First-principles data

- Sc2ZrO [Cmmm, No. 65]: MACE-MPA-0 (machine-learned potential) shear modulus (Hill average) 64.71 GPa, Young's modulus (Hill average) 162.9 GPa, Poisson's ratio (Hill average) 0.259, longitudinal speed of sound in a polycrystal 6.516 km/s, transverse speed of sound in a polycrystal 3.717 km/s, elastic Debye temperature 474.0 K
- ordered Ta0.75Nb0.25CoP [Pm, No. 6]: SevenNet-l3i5 (machine-learned potential) shear modulus (Hill average) 78.66 GPa, Young's modulus (Hill average) 212.9 GPa, highest zone-centre vibration of the computed cell 374.7 cm⁻¹, energy of mixing from TaCoP and NbCoP in the Pnma structure -1.193 meV/atom, Poisson's ratio (Hill average) 0.353, longitudinal speed of sound in a polycrystal 5.678 km/s
- K2NaBP2 [C2/m, No. 12]: PBEsol shear modulus (Hill average) 8.97 GPa, Young's modulus (Hill average) 23.66 GPa, Poisson's ratio (Hill average) 0.319, longitudinal speed of sound in a polycrystal 4.297 km/s, transverse speed of sound in a polycrystal 2.214 km/s, elastic Debye temperature 248.2 K
- ordered CoGa0.2Al0.8 [P4/mmm, No. 123]: PET-OMat-S (machine-learned potential) shear modulus (Hill average) 92.40 GPa, Young's modulus (Hill average) 235.7 GPa, elastic constant C11 246.0 GPa, elastic constant C12 139.4 GPa, elastic constant C13 138.8 GPa, elastic constant C33 247.6 GPa
- Ag6ZnSn2 [Immm, No. 71]: PET-OMat-S (machine-learned potential) shear modulus (Hill average) 15.49 GPa, Young's modulus (Hill average) 43.36 GPa, Poisson's ratio (Hill average) 0.400, longitudinal speed of sound in a polycrystal 3.247 km/s, transverse speed of sound in a polycrystal 1.328 km/s, elastic Debye temperature 165.0 K
- HfTiNiSi2 [I-4m2]: PBEsol shear modulus (Hill average) 48.62 GPa, Young's modulus (Hill average) 132.2 GPa, elastic constant C11 203.3 GPa, elastic constant C12 136.6 GPa, elastic constant C13 121.4 GPa, elastic constant C33 255.6 GPa
- ordered Zr3Mo1.5W0.5 [Amm2, No. 38]: PET-MAD-S 1.6 (machine-learned potential) shear modulus (Hill average) 10.37 GPa, Young's modulus (Hill average) 29.99 GPa, highest zone-centre vibration of the computed cell 192.0 cm⁻¹, energy of mixing from Zr3W2 and Zr3Mo2 in the I4/mmm structure 2.741 meV/atom, Poisson's ratio (Hill average) 0.446, longitudinal speed of sound in a polycrystal 3.542 km/s
- Ti2Al3Pt3 [Pmmn]: PET-OMAD-S (machine-learned potential) shear modulus (Hill average) 69.09 GPa, Young's modulus (Hill average) 180.2 GPa, highest zone-centre vibration of the computed cell 336.6 cm⁻¹, Poisson's ratio (Hill average) 0.304, longitudinal speed of sound in a polycrystal 4.836 km/s, transverse speed of sound in a polycrystal 2.565 km/s
- MgAg2Cu [I4/mmm, No. 139]: PET-MAD-S 1.6 (machine-learned potential) shear modulus (Hill average) 32.82 GPa, Young's modulus (Hill average) 87.00 GPa, elastic constant C11 104.1 GPa, elastic constant C12 76.11 GPa, elastic constant C13 71.72 GPa, elastic constant C33 100.5 GPa
- Y3Pd2Zn [P-3m1, No. 164]: PET-MAD-S 1.6 (machine-learned potential) shear modulus (Hill average) 30.17 GPa, Young's modulus (Hill average) 79.79 GPa, elastic constant C11 115.4 GPa, elastic constant C12 55.74 GPa, elastic constant C13 53.09 GPa, elastic constant C33 119.3 GPa
- ordered Zr0.25Ti0.75NiGe [P-43m, No. 215]: MACE-MPA-0+D3(BJ) (machine-learned potential) shear modulus (Hill average) 73.87 GPa, Young's modulus (Hill average) 191.1 GPa, highest zone-centre vibration of the computed cell 291.7 cm⁻¹, energy of mixing from TiNiGe and ZrNiGe in the F-43m structure 6.977 meV/atom, Poisson's ratio (Hill average) 0.293, longitudinal speed of sound in a polycrystal 6.017 km/s
- V2W [C2/m, No. 12]: SevenNet-l3i5 (machine-learned potential) shear modulus (Hill average) 64.42 GPa, Young's modulus (Hill average) 178.8 GPa, Poisson's ratio (Hill average) 0.388, longitudinal speed of sound in a polycrystal 5.638 km/s, transverse speed of sound in a polycrystal 2.411 km/s, elastic Debye temperature 334.4 K
- Ir2Co4Pt [Imm2, No. 44]: PET-OMat-S (machine-learned potential) shear modulus (Hill average) 118.5 GPa, Young's modulus (Hill average) 271.7 GPa, Poisson's ratio (Hill average) 0.147, longitudinal speed of sound in a polycrystal 4.313 km/s, transverse speed of sound in a polycrystal 2.775 km/s, elastic Debye temperature 390.1 K
- V8Mo3 [C2/m, No. 12]: PET-MAD-S 1.6 (machine-learned potential) shear modulus (Hill average) 52.44 GPa, Young's modulus (Hill average) 142.3 GPa, Poisson's ratio (Hill average) 0.356, longitudinal speed of sound in a polycrystal 5.608 km/s, transverse speed of sound in a polycrystal 2.648 km/s, elastic Debye temperature 367.8 K
- ZrIn2Ga [I4/mmm]: PET-OMAD-S (machine-learned potential) shear modulus (Hill average) 58.61 GPa, Young's modulus (Hill average) 144.5 GPa, elastic constant C11 159.4 GPa, elastic constant C12 84.93 GPa, elastic constant C13 39.22 GPa, elastic constant C33 168.8 GPa
- Fe3Pt5Ni2 [P2/m, No. 10]: EAM (force field) shear modulus (Hill average) 55.14 GPa, Young's modulus (Hill average) 152.2 GPa, Poisson's ratio (Hill average) 0.380, longitudinal speed of sound in a polycrystal 4.168 km/s, transverse speed of sound in a polycrystal 1.833 km/s, elastic Debye temperature 263.7 K
- TaNbMoP3 [Cm, No. 8]: PET-OMat-S (machine-learned potential) shear modulus (Hill average) 122.4 GPa, Young's modulus (Hill average) 303.6 GPa, Poisson's ratio (Hill average) 0.240, longitudinal speed of sound in a polycrystal 6.589 km/s, transverse speed of sound in a polycrystal 3.855 km/s, elastic Debye temperature 509.9 K
- Ti2MnRh2AuAlGa [I2_12_12_1, No. 24]: PET-OMat-S (machine-learned potential) shear modulus (Hill average) 63.95 GPa, Young's modulus (Hill average) 170.8 GPa, highest zone-centre vibration of the computed cell 344.6 cm⁻¹, energy of mixing from Ti2MnRh2AuGa2 and Ti2MnRh2AuAl2 in the P-4m2 structure -0.109 meV/atom, Poisson's ratio (Hill average) 0.335, longitudinal speed of sound in a polycrystal 5.258 km/s
- Ca3LaPt2Si2 [Pm, No. 6]: PET-OMAD-S (machine-learned potential) shear modulus (Hill average) 20.66 GPa, Young's modulus (Hill average) 55.51 GPa, highest zone-centre vibration of the computed cell 337.9 cm⁻¹, energy of mixing from Ca2PtSi and La2PtSi in the P21/m structure 1.280 meV/atom, Poisson's ratio (Hill average) 0.344, longitudinal speed of sound in a polycrystal 3.770 km/s
- K2HgCl4 [C2/m, No. 12]: MACE-MPA-0+D3(BJ) (machine-learned potential) shear modulus (Hill average) 7.63 GPa, Young's modulus (Hill average) 20.01 GPa, Poisson's ratio (Hill average) 0.312, longitudinal speed of sound in a polycrystal 2.857 km/s, transverse speed of sound in a polycrystal 1.495 km/s, elastic Debye temperature 161.6 K
- NiAu5Cu6 [Cmmm, No. 65]: MACE-MPA-0 (machine-learned potential) shear modulus (Hill average) 40.28 GPa, Young's modulus (Hill average) 110.1 GPa, Poisson's ratio (Hill average) 0.367, longitudinal speed of sound in a polycrystal 3.752 km/s, transverse speed of sound in a polycrystal 1.722 km/s, elastic Debye temperature 236.8 K
- Na3LuAs2 [C2/m]: PET-OMAD-S (machine-learned potential) shear modulus (Hill average) 25.47 GPa, Young's modulus (Hill average) 63.07 GPa, Poisson's ratio (Hill average) 0.238, longitudinal speed of sound in a polycrystal 3.833 km/s, transverse speed of sound in a polycrystal 2.248 km/s, elastic Debye temperature 266.3 K
- Mg2Hg4MnZnTe8 [I-42m, No. 121]: MACE-MPA-0 (machine-learned potential) shear modulus (Hill average) 14.15 GPa, Young's modulus (Hill average) 37.61 GPa, highest zone-centre vibration of the computed cell 235.8 cm⁻¹, energy of mixing from MgHg2ZnTe4 and MgHg2MnTe4 in the P-4m2 structure -2.033 meV/atom, Poisson's ratio (Hill average) 0.329, longitudinal speed of sound in a polycrystal 3.065 km/s
- W5Ta3Mo [Imm2, No. 44]: EAM (force field) shear modulus (Hill average) 115.9 GPa, Young's modulus (Hill average) 302.3 GPa, highest zone-centre vibration of the computed cell 216.7 cm⁻¹, energy of mixing from W5Mo4 and W5Ta4 in the I4/mmm structure -13.47 meV/atom, Poisson's ratio (Hill average) 0.305, longitudinal speed of sound in a polycrystal 4.856 km/s